Computed values

Cs3ScV2O8 [P-3m1, no. 164] by CHGNet 0.3.0 (machine-learned potential) => bulk modulus K 39 GPa
ordered AlSe0.5S0.5 [P-3m1, no. 164], 2D form, 1 layer thick by PBE+D3(BJ) (remark: doubtful) => conduction band minimum below the vacuum level 3.94 eV
HfMoP2 [Imm2], (010) surface, 6.8 Å film by DFT-PBE => surface energy σ 2.02 J/m2
Ag(001) surface [Fm-3m, no. 225], 4.1 Å slab by DFT-PBEsol => electron work function 4.56 eV; vs experiment: work function = 4.64 eV (fcc, single crystal, (001) face)